tetragonal W5Cr4 (I4/mmm, no. 139) by SOGGA (remark: doubtful: it includes the strain energy of another functional's geometry) → ΔH_f 0.1 eV per atom